Ca2AsH [P-3m1] by PBEsol → enthalpy of formation -0.67 eV per atom
Cs2La2SSe3 [P3m1] by WC → enthalpy of formation -1.96 eV per atom
Cs2HgGeSe4 [I-4] by HSE06 → enthalpy of formation -0.80 eV per atom
HfTi5C3 [P31m] by PET-OMAD-S (machine-learned potential) → enthalpy of formation -0.70 eV per atom
Mg2Co3Ga [R-3m] by r2SCAN+rVV10 → enthalpy of formation -0.14 eV per atom
La2CuAu [Amm2] by r2SCAN → enthalpy of formation -0.52 eV per atom
K2HgSnTe4 [I-42m] by PET-OMAD-S (machine-learned potential) → enthalpy of formation -0.55 eV per atom
Hf2CO [P4/nmm] by GAM → enthalpy of formation -1.03 eV per atom
GaBP2 [P3m1] by LDA → enthalpy of formation -0.18 eV per atom
MgP3 [R-3m] by optB88-vdW (remark: doubtful: it includes the strain energy of another functional's geometry) → enthalpy of formation -0.23 eV per atom
KTaF6 [R-3] by rev-vdW-DF2 → enthalpy of formation -3.34 eV per atom
YNiSi [P4/nmm] by r2SCAN+rVV10 → enthalpy of formation -0.83 eV per atom